Simulation summary

CO2 adsorbed on amorphous Al2O3 with 7.2 F per nm² (coverage 0.90 per nm², intact) was studied in r2SCAN+rVV10 (remark: one small patch, and a learned potential made the glass; the surface is metastable, as it has a lower form), where its substrate deformation energy E_def,sub equals 0.16 eV, its adsorbate distortion energy equals 0.03 eV, its interaction energy between the distorted adsorbate and distorted surface equals -0.77 eV, its Ec^nl contribution to E_ads equals -0.12 eV, its zero-point vibrational energy difference upon adsorption equals 0.03 eV and its largest harmonic wavenumber of the adsorbed species equals 2429 cm⁻¹.
CF2 on unpassivated, bare Ta(110) (molecularly adsorbed at 0.81 per nm²) was studied in r2SCAN+rVV10 (remark: at best metastable, as a reacted form is lower in r2SCAN+rVV10), where its substrate deformation energy E_def,sub equals 0.24 eV, its adsorbate distortion energy equals 0.76 eV, its interaction energy between the distorted adsorbate and distorted surface equals -3.93 eV, its Ec^nl contribution to E_ads equals -0.21 eV, its zero-point vibrational energy difference upon adsorption equals 0.01 eV and its largest harmonic wavenumber of the adsorbed species equals 747 cm⁻¹.
BH3 adsorbed on Si(100)-(2×1), with one H on each dimer atom (coverage 0.85 per nm², intact) was studied in r2SCAN+rVV10, where its substrate deformation energy E_def,sub equals 0.33 eV, its adsorbate distortion energy equals 0.51 eV, its interaction energy between the distorted adsorbate and distorted surface equals -1.70 eV, its Ec^nl contribution to E_ads equals -0.12 eV, its zero-point vibrational energy difference upon adsorption equals 0.12 eV and its largest harmonic wavenumber of the adsorbed species equals 2614 cm⁻¹.
MeNH2 adsorbed on bare W(110) (molecularly adsorbed at 0.88 per nm²) was studied in r2SCAN+rVV10, where its substrate deformation energy E_def,sub equals 0.14 eV, its adsorbate distortion energy equals 0.02 eV, its interaction energy between the distorted adsorbate and distorted surface equals -1.70 eV and its Ec^nl contribution to E_ads equals -0.27 eV.
Within r2SCAN+rVV10, O3 on non-crystalline Si3N4 with surface densities of 4.3 NH2 and 4.3 NH per nm² (molecularly adsorbed at 0.86 per nm²) (remark: one small patch, and a learned potential made the glass; the surface is metastable, as it has a lower form; at best metastable, as a reacted form is lower in r2SCAN+rVV10) is found to have a substrate deformation energy E_def,sub of 1.75 eV, an adsorbate distortion energy of 1.64 eV, an interaction energy between the distorted adsorbate and distorted surface of -4.83 eV, an Ec^nl contribution to E_ads of -0.22 eV, a zero-point vibrational energy difference upon adsorption of 0.07 eV and a largest harmonic wavenumber of the adsorbed species of 968 cm⁻¹.
Within r2SCAN+rVV10, NbCl5 adsorbed on hydroxylated anatase TiO2(001) with 4.7 × 10¹⁴ terminal OH per cm² (molecularly adsorbed at 0.78 per nm²) (remark: the real surface's reconstruction is left out) is found to have a substrate deformation energy E_def,sub of 0.40 eV, an adsorbate distortion energy of 0.55 eV, an interaction energy between the distorted adsorbate and distorted surface of -2.38 eV, an Ec^nl contribution to E_ads of -0.45 eV, a zero-point vibrational energy difference upon adsorption of 0.02 eV and a largest harmonic wavenumber of the adsorbed species of 409 cm⁻¹.
Within r2SCAN+rVV10, RuCp2 adsorbed on bare RuAl(110) (molecularly adsorbed at 1.00 per nm²) (remark: at best metastable, as a reacted form is lower in r2SCAN+rVV10) is found to have a substrate deformation energy E_def,sub of 0.07 eV, an adsorbate distortion energy of 0.15 eV, an interaction energy between the distorted adsorbate and distorted surface of -1.18 eV and an Ec^nl contribution to E_ads of -0.55 eV.
HNEtMe adsorbed on bare monoclinic HfO2(-111) (coverage 0.76 per nm², intact) was studied in r2SCAN+rVV10, where its substrate deformation energy E_def,sub equals 0.22 eV, its adsorbate distortion energy equals 0.07 eV, its interaction energy between the distorted adsorbate and distorted surface equals -1.98 eV and its Ec^nl contribution to E_ads equals -0.41 eV.
PH3 adsorbate on the (0001) surface of α-quartz SiO2 with a geminal silanol coverage of 9.7 per nm² (molecularly adsorbed at 0.70 per nm²) was studied in r2SCAN+rVV10, where its substrate deformation energy E_def,sub equals 0.01 eV, its adsorbate distortion energy equals 0.00 eV, its interaction energy between the distorted adsorbate and distorted surface equals -0.26 eV, its Ec^nl contribution to E_ads equals -0.12 eV, its zero-point vibrational energy difference upon adsorption equals 0.03 eV and its largest harmonic wavenumber of the adsorbed species equals 2412 cm⁻¹.
Within r2SCAN+rVV10, AlCl3 on clean β-Ga2O3(010) (molecularly adsorbed at 0.73 per nm²) (remark: the surface is metastable, as it has a lower form; at best metastable, as a reacted form is lower in r2SCAN+rVV10) is found to have a substrate deformation energy E_def,sub of 1.76 eV, an adsorbate distortion energy of 2.63 eV, an interaction energy between the distorted adsorbate and distorted surface of -8.03 eV, an Ec^nl contribution to E_ads of -0.46 eV, a zero-point vibrational energy difference upon adsorption of 0.05 eV and a largest harmonic wavenumber of the adsorbed species of 700 cm⁻¹.
Within r2SCAN+rVV10, XeF2 adsorbed on hydroxylated m-ZrO2(-111), 4.5 bridging OH nm⁻² (molecularly adsorbed at 0.75 per nm²) (remark: at best metastable, as a reacted form is lower in r2SCAN+rVV10) is found to have a substrate deformation energy E_def,sub of 0.13 eV, an adsorbate distortion energy of 0.05 eV, an interaction energy between the distorted adsorbate and distorted surface of -0.98 eV, an Ec^nl contribution to E_ads of -0.28 eV, a zero-point vibrational energy difference upon adsorption of 0.02 eV and a largest harmonic wavenumber of the adsorbed species of 545 cm⁻¹.
Within r2SCAN+rVV10, WF6 adsorption on clean P4_2/mnm SnO2(110) (molecularly adsorbed at 0.78 per nm²) (remark: partly dissociated, with a bond stretched by over 18%) is found to have a substrate deformation energy E_def,sub of 0.87 eV, an adsorbate distortion energy of 3.61 eV, an interaction energy between the distorted adsorbate and distorted surface of -6.15 eV and an Ec^nl contribution to E_ads of -0.43 eV.
HCOOH on free-standing monolayer MoS2 with 1/16 of the top-layer S atoms removed (molecularly adsorbed at 0.72 per nm²) was studied in r2SCAN+rVV10, where its substrate deformation energy E_def,sub equals 0.00 eV, its adsorbate distortion energy equals 0.01 eV, its interaction energy between the distorted adsorbate and distorted surface equals -0.35 eV, its Ec^nl contribution to E_ads equals -0.18 eV, its zero-point vibrational energy difference upon adsorption equals 0.02 eV and its largest harmonic wavenumber of the adsorbed species equals 3564 cm⁻¹.
the WF6 adsorption complex on O-terminated TiN(111), with the O overlayer continuing the N sublattice at 1 ML and one third of its atoms bonded to H (molecularly adsorbed at 1.08 per nm²) was studied in r2SCAN+rVV10 (remark: an idealized termination), where its substrate deformation energy E_def,sub equals 0.11 eV, its adsorbate distortion energy equals 0.21 eV, its interaction energy between the distorted adsorbate and distorted surface equals -1.29 eV and its Ec^nl contribution to E_ads equals -0.27 eV.
Within r2SCAN+rVV10, SiH2Cl2 on unpassivated, bare Mo(110) (molecularly adsorbed at 0.89 per nm²) (remark: at best metastable, as a reacted form is lower in r2SCAN+rVV10) is found to have a substrate deformation energy E_def,sub of 0.14 eV, an adsorbate distortion energy of 2.61 eV, an interaction energy between the distorted adsorbate and distorted surface of -5.62 eV, an Ec^nl contribution to E_ads of -0.43 eV, a zero-point vibrational energy difference upon adsorption of -0.06 eV and a largest harmonic wavenumber of the adsorbed species of 1585 cm⁻¹.
AlCl3 adsorbed on the amorphous Ta2O5 surface carrying 4.7 OH per square nanometre (molecularly adsorbed at 0.79 per nm²) was studied in r2SCAN+rVV10 (remark: partly dissociated, with a bond stretched by over 18%; one small patch, and a learned potential made the glass; the surface is metastable, as it has a lower form), where its substrate deformation energy E_def,sub equals 1.99 eV, its adsorbate distortion energy equals 2.48 eV, its interaction energy between the distorted adsorbate and distorted surface equals -7.10 eV, its Ec^nl contribution to E_ads equals -0.45 eV, its zero-point vibrational energy difference upon adsorption equals 0.04 eV and its largest harmonic wavenumber of the adsorbed species equals 596 cm⁻¹.
Within r2SCAN+rVV10, N2O on unpassivated, bare Ru(0001) (molecularly adsorbed at 0.99 per nm²) (remark: at best metastable, as a reacted form is lower in r2SCAN+rVV10) is found to have a substrate deformation energy E_def,sub of 0.27 eV, an adsorbate distortion energy of 4.95 eV, an interaction energy between the distorted adsorbate and distorted surface of -6.63 eV, an Ec^nl contribution to E_ads of -0.30 eV, a zero-point vibrational energy difference upon adsorption of -0.04 eV and a largest harmonic wavenumber of the adsorbed species of 889 cm⁻¹.
Ru(EtCp)2 adsorbed on bare bixbyite In2O3(111) (molecularly adsorbed at 0.56 per nm²) was studied in r2SCAN+rVV10, where its substrate deformation energy E_def,sub equals 0.08 eV, its adsorbate distortion energy equals 0.03 eV, its interaction energy between the distorted adsorbate and distorted surface equals -1.50 eV and its Ec^nl contribution to E_ads equals -0.67 eV.
SiCl4 adsorbed on θ-TaN(0001), with a full layer of NH in the places of the next N (coverage 1.12 per nm², intact) was studied in r2SCAN+rVV10 (remark: an idealized termination), where its substrate deformation energy E_def,sub equals 0.00 eV, its adsorbate distortion energy equals 0.00 eV, its interaction energy between the distorted adsorbate and distorted surface equals -0.42 eV, its Ec^nl contribution to E_ads equals -0.33 eV, its zero-point vibrational energy difference upon adsorption equals 0.01 eV and its largest harmonic wavenumber of the adsorbed species equals 616 cm⁻¹.
Within r2SCAN+rVV10, atomic H adsorbed on diamond(100)-(2×1), with one H on each dimer atom (θ = 0.99 nm⁻²) is found to have a substrate deformation energy E_def,sub of 0.00 eV, an interaction energy between the distorted adsorbate and distorted surface of -0.10 eV, an Ec^nl contribution to E_ads of -0.04 eV, a zero-point vibrational energy difference upon adsorption of 0.03 eV and a largest harmonic wavenumber of the adsorbed species of 236 cm⁻¹.
Within r2SCAN+rVV10, MeSH adsorbed on 4H-SiC(0001), with one OH on each top Si atom (molecularly adsorbed at 1.02 per nm²) (remark: an idealized termination) is found to have a substrate deformation energy E_def,sub of 0.10 eV, an adsorbate distortion energy of 0.00 eV, an interaction energy between the distorted adsorbate and distorted surface of -0.41 eV, an Ec^nl contribution to E_ads of -0.17 eV, a zero-point vibrational energy difference upon adsorption of 0.03 eV and a largest harmonic wavenumber of the adsorbed species of 3147 cm⁻¹.
Within r2SCAN+rVV10, SiMe3(NMe2) adsorbed on fluorinated bixbyite Y2O3(111), with 3.1 bridging F per nm² (coverage 0.52 per nm², intact) is found to have a substrate deformation energy E_def,sub of 0.11 eV, an adsorbate distortion energy of 0.20 eV, an interaction energy between the distorted adsorbate and distorted surface of -1.52 eV and an Ec^nl contribution to E_ads of -0.53 eV.
Within r2SCAN+rVV10, RuO4 adsorbed on bare Ge(100), with buckled dimers (p(2×2)) (coverage 0.78 per nm², intact) is found to have a substrate deformation energy E_def,sub of 1.33 eV, an adsorbate distortion energy of 2.86 eV, an interaction energy between the distorted adsorbate and distorted surface of -7.78 eV, an Ec^nl contribution to E_ads of -0.29 eV, a zero-point vibrational energy difference upon adsorption of -0.01 eV and a largest harmonic wavenumber of the adsorbed species of 981 cm⁻¹.
Within r2SCAN+rVV10, atomic N adsorbed on bare Cu(111) (coverage 1.14 per nm²) is found to have a substrate deformation energy E_def,sub of 0.14 eV, an interaction energy between the distorted adsorbate and distorted surface of -3.75 eV, an Ec^nl contribution to E_ads of -0.11 eV, a zero-point vibrational energy difference upon adsorption of 0.09 eV and a largest harmonic wavenumber of the adsorbed species of 558 cm⁻¹.